Calculated properties

- α-NaOH [Cmcm, orthorhombic], -1.5% uniaxial strain along [100], other dimensions held: LAK (remark: doubtful: the cells may differ in a second way, such as a distortion that only some of them made, so their differences needn't come from the stated change) effective mass of electrons 0.50 m₀
- monoclinic Ga2AlN3 [C2/c, monoclinic]: PBEsol (remark: doubtful) effective mass of electrons 0.28 m₀
- orthorhombic AlNbO4 [Pbcn, orthorhombic], +2.4% biaxial strain in the (001) plane, other dimensions held: PBEsol effective mass of electrons 1.04 m₀
- tetragonal CuGaI4 [I-4, tetragonal], +2.25% biaxial strain in the (001) plane, other dimensions held: GLLB-SC effective mass of electrons 0.94 m₀
- trigonal Cu4Cl3Br [P3m1, trigonal]: r2SCAN+D3(BJ) effective mass of electrons 0.25 m₀
- monoclinic Sc2InGaB2N6 [C2, monoclinic]: LDA effective mass of electrons 0.95 m₀
- monoclinic YLaSi2O7 [C2, monoclinic]: r2SCAN effective mass of electrons 0.58 m₀
- orthorhombic Cs2Pb2Br3I3 [Pmmm, orthorhombic], at 0.5 GPa: PBEsol effective mass of electrons 0.14 m₀
- M'-type LuTaO4: PBEsol effective mass of electrons 1.88 m₀
- cubic KTaO3 [Pm-3m, cubic], -2.4% biaxial strain in the (001) plane: SCAN effective mass of electrons 0.41 m₀; vs experimental value: unstrained KTaO3 (perovskite, Pm-3m): electron mass = 0.8 m_e (density-of-states, Seebeck coefficient)
- cubic perovskite YAlO3 [Pm-3m, cubic]: r2SCAN effective mass of electrons 0.47 m₀
- MgCdZn2O4 [P3m1], P3m1 order with 30% unlike pairs: PBE effective mass of electrons 0.15 m₀
- cubic In3GaP4 [P-43m, cubic], -2% biaxial strain in the (001) plane: PW91 effective mass of electrons 0.07 m₀
- Ge3SiO8 [R-3], -1.2% biaxial strain in the (0001) plane: PBEsol effective mass of electrons 0.22 m₀
- zinc-blende SiGe [F-43m], +1.5% biaxial strain in the (001) plane: WC (remark: doubtful: the gap is so narrow that the bands may be inverted) effective mass of electrons 0.28 m₀
- orthorhombic Ti3Pt3Ge2Si [C2221, orthorhombic]: PBE effective mass of electrons 0.56 m₀